r2SCAN+rVV10 predicts that hexagonal BaAg₅(0001)/tetragonal InGaAs₂(100) [zincblende (110)] (remark: this method failed a lab check: work of separation) has a W_sep of 1.22 J/m^2.
r2SCAN+rVV10 with HSE06 band edges gives the hexagonal BaAgP(101̄0)/tetragonal InGaAs₂(100) [zincblende (110)] heterojunction a valence band offset Ev(BaAgP) − Ev(InGaAs₂) of 0.67 eV and a conduction band offset Ec(BaAgP) − Ec(InGaAs₂) of 0.85 eV.
r2SCAN+rVV10 with HSE06 band edges gives the Rh(001)–CeO₂(111) interface a Schottky barrier height for electrons of 0.87 eV.
r2SCAN+rVV10 with HSE06 band edges gives cubic ZnSe(110) with a fcc Ag(110) overlayer (remark: this method failed a lab check: a barrier's change between two metals on one substrate) a Schottky barrier height for electrons of 1.03 eV and a Schottky barrier height for holes of 1.31 eV. As measured, Ag on ZnSe has a Schottky barrier for electrons of 1.21 eV (300 K, n-type, highest reported value).
DFT (r2SCAN) gives interfacial Cl_i in GeO₂/Ge(111) (impurity sheet density 1.79×10¹⁴ cm⁻²) (remark: another sort of site lies lower; a nearly equal site gives another shift; an idealized interface; this method failed its lab check) an energy of segregation from the germanium interior to the interface of -1.75 eV.
r2SCAN with HSE06's opening predicts that amorphous SiO₂/largely crystalline HfO₂ with an oxide layer of Tl (dose 3.6×10¹⁴ cations/cm²) (remark: a learned potential made the glass; this method failed its lab check) has a calculated slab band gap of 4.266 eV.
r2SCAN+rVV10 with HSE06 band edges gives I-42d AgAlSe2(110) on P-3m1 ZrSe2(0001) a valence band offset Ev(AgAlSe₂) − Ev(ZrSe₂) of -0.44 eV and a conduction band offset Ec(AgAlSe₂) − Ec(ZrSe₂) of 1.02 eV.
r2SCAN+rVV10 with dielectric-dependent hybrid r2SCAN band edges predicts that the chalcopyrite AgGaTe₂(110)/chalcopyrite ZnSnSb₂(110) heterojunction (remark: not checked against measurements) has a valence band offset Ev(AgGaTe₂) − Ev(ZnSnSb₂) of -0.57 eV and a conduction band offset Ec(AgGaTe₂) − Ec(ZnSnSb₂) of 0.27 eV.
r2SCAN+rVV10 with HSE06 band edges predicts that cubic BAs(110) with a tetragonal NbAs(001) overlayer (remark: this method failed a lab check: a barrier's change between two metals on one substrate) has a Schottky barrier height for electrons of 1.50 eV and a Schottky barrier height for holes of 0.25 eV.
r2SCAN with HSE06 band edges predicts that a largely disordered La gate electrode on a-HfSiO₄, with 4.5 O/nm² at the interface (remark: a learned potential made the glass; doubtful) has a Schottky barrier height for holes of 5.127 eV.
HSE06+SOC predicts that the Al₀.₄₃₇₅In₀.₅₆₂₅P–Ga₀.₃₁₂₅Al₀.₆₈₇₅As heterointerface on a (001) GaAs substrate has a conduction band offset Ec(Al₀.₆₈₇₅Ga₀.₃₁₂₅As) − Ec(In₀.₅₆₂₅Al₀.₄₃₇₅P) of 0.076 eV, a valence band offset Ev(In₀.₅₆₂₅Al₀.₄₃₇₅P) − Ev(Al₀.₆₈₇₅Ga₀.₃₁₂₅As) of -0.325 eV, a calculated band gap of Al0.4375In0.5625P of 2.203 eV and a calculated band gap of Ga0.3125Al0.6875As of 1.954 eV.
r2SCAN+rVV10 gives cubic Dy₂O₃(110)/cubic Cu₃VS₄(110) a W_sep of 1.13 J/m^2, a minimum atom–atom distance between film and substrate of 1.84 angstrom and a dipole-induced potential shift at the interface of -1.35 eV.